Formula	Case	Theory	Remark	Result
free-standing (011) slab of polar orthorhombic (Pca21) HfO<sub>2</sub> with 8 cation layers	polar axis c, with 3 × (O replaced by NH) on each face per 37 Å² cell	HSE06 on r2SCAN+rVV10 geometries	not checked against measurements; includes the effect of the field from its faces' net charge; rough, as the bare film leaves this phase	ΔE per O → NH substitution vs. the bare slab (NH<sub>3</sub> in, H<sub>2</sub>O out, negative if favorable) 1.223 eV
slab model of the tetragonal ZrO<sub>2</sub> (100) surface (P42/nmc, free-standing, 8 cation layers)	indexed on a 3.6 × 3.6 × 5.2 Å cell, with 3 H2O taken up on each face per 37 Å² cell	LDA on r2SCAN+rVV10 geometries	the same calculation in r2SCAN+rVV10 missed its lab check; rough, as the bare film leaves this phase	energy of adsorption on the initially bare film, per H<sub>2</sub>O (negative when energetically favoured) -1.498 eV
free-standing (001) slab of polar orthorhombic (Pca21) Hf<sub>0.5</sub>Zr<sub>0.5</sub>O<sub>2</sub> with 6 cation layers	polar axis c, Hf and Zr in alternate planes, 1×2 cell, with 1 × (F⁻ added on the positive face and O replaced by F on the negative face) per 53 Å² cell	HSE06 on r2SCAN+rVV10 geometries	not checked against measurements; includes the effect of the field from its faces' net charge; rough, as the bare film leaves this phase	reaction energy per pair of surface charges added to the bare film, consuming HF and releasing H<sub>2</sub>O (negative = favorable) -0.532 eV